Simulation summary

(110)-oriented orthorhombic NiPS surface in No. 29, 7.7 Å thick layer | optB86b-vdW (remark: doubtful: it includes the strain energy of another functional's geometry) | E$_{surf}$: 1.11 J m⁻²
Mo7Ni in Im-3m, neutral Mo vacancy (next to 8 Mo), 32-atom cell | HSEsol (remark: doubtful: the average over energy may be far from the value at the Fermi level itself, and can even change the other way) | density of states within about 0.4 eV of the Fermi energy: 0.612 states/eV per atom
orthorhombic Pt$_{4}$ScCa$_{2}$Si$_{3}$ in No. 21 | PBEsol | a: 5.833 Å | b-axis length: 5.873 Å | c: 10.52 Å
(11$\bar{2}$0)-oriented hexagonal IrCr surface in No. 187, 4.0 Å thick layer | r²SCAN+SOC | density of states within about 0.2 eV of the Fermi energy: 1.000 states/eV per atom | largest on-site spin moment: 3.956 Bohr magnetons | maximum absolute local orbital moment: 0.129 Bohr magnetons
ZrCu2Zn in Fm-3m, (110) surface, 4.3 Å film | HSE06 | calculated band gap E$_{g}$: 0.00 eV
(110)-oriented triclinic CrSr$_{2}$BaF$_{8}$ surface in No. 2, 3.5 Å thick layer | HSE06 | nearest-neighbor distance averaged over all atoms: 2.209 Å | vertical distance between the film's topmost and bottommost nuclei: 2.733 Å | minimum interatomic distance: 1.970 Å
MgCu2SnSe4 in Pmn21, (110) surface, 10.6 Å film | r2SCAN | ionisation energy: 4.96 eV
AlTa$_{4}$C$_{3}$ MAX phase, Na$_{\mathrm{Ta}}$ center (3-fold site), Na doping level: 3.12% | r2SCAN | density of states within about 0.4 eV of the Fermi energy: 0.256 states/eV per atom
monoclinic ordered GeSe$_{0.5}$Te$_{0.5}$ in No. 11, sheet, 1 layer thick | optPBE-vdW | ionisation energy: 4.44 eV
Rh3Ni in Pm-3m | PBEsol | mean atomic volume: 12.9 Å³/atom
In3P2As in C2, (100) surface, 18.9 Å film | PBEsol | ionisation energy: 5.02 eV
(0001)-oriented rhombohedral Co$_{4}$Rh surface in No. 166, 10.1 Å thick layer | PBEsol | E$_{surf}$: 2.42 J m⁻²
(100)-oriented tetragonal OsK$_{2}$RbO$_{4}$ surface in No. 119, 6.3 Å thick layer | r2SCAN (remark: doubtful: the reference from which the result counts may be unsound) | E$_{surf}$: 0.45 J m⁻²
AgAlO2 in P63/mmc, Ni substituting for Ag, 1 in 8 | WC | calculated max. energy gap near E$_{F}$: 0.220 eV | calculated ε(lowest unoccupied) − ε(highest occupied): 0.000 eV [measured: undoped AgAlO2 (β, cristobalite type): band gap 2.95 eV]
(010)-oriented orthorhombic Rh$_{2}$Ta surface in No. 65, 11.9 Å thick layer | PBEsol | density of states within about 0.2 eV of the Fermi energy: 0.572 states/eV per atom
Al$_{3}$Cu$_{4}$W, (110) film, about 8 Å thick, with platinum in place of the outermost aluminum | BEEF-vdW | density of states within about 0.2 eV of the Fermi energy: 0.482 states/eV per atom
(100)-oriented tetragonal BiCaO$_{2}$I surface in No. 107, 6.0 Å thick layer | r²SCAN+D3(BJ) | E$_{surf}$: 1.00 J m⁻²
(100)-oriented tetragonal AlCd$_{2}$AgS$_{4}$ surface in No. 121, 8.6 Å thick layer | HSE06 | calculated band gap E$_{g}$: 2.33 eV
Cd5ZnS5Te in P3m1, Ag substituting for Cd (site 3 of 5), 1 in 20 | HSE06 (remark: doubtful) | net spin magnetisation per cell: 0.000 Bohr magnetons | largest on-site spin moment: 0.000 Bohr magnetons
(001)-oriented monoclinic FeCa$_{2}$N$_{2}$ surface in No. 12, 11.2 Å thick layer | PBEsol (remark: not the ground state) | net spin moment: 0.39 μ_B/atom
tetragonal InIr$_{2}$Mg in No. 123, Mg$_{\mathrm{Ir}}^{×}$ center, vs. pure elements, 32 atoms/cell | PET-OMat-S (machine-learned potential) | defect formation enthalpy ΔH$_{f}$: 0.00 eV
tetragonal Zn$_{3}$Au$_{4}$Sc in No. 123, Sc$_{\mathrm{Au}}^{×}$ center, supercell size: 32 atoms | WC | density of states within about 0.4 eV of the Fermi energy: 0.396 states/eV per atom
monoclinic ordered Mg$_{0.2}$Cd$_{0.4}$Hg$_{0.4}$Te in No. 8, vanadium substitutional on Cd (site 2 of 2), substitution level 1/6 | HSE06 | calculated ε(lowest unoccupied) − ε(highest occupied): 0.823 eV | net spin magnetisation per cell: 3 Bohr magnetons | largest on-site spin moment: 2.715 Bohr magnetons
(100)-oriented tetragonal BiAgBa surface in No. 129, 10.0 Å thick layer | HISS+SOC (remark: doubtful: the gap is so narrow that the bands may be crossed or inverted) | calculated direct band gap: 0.101 eV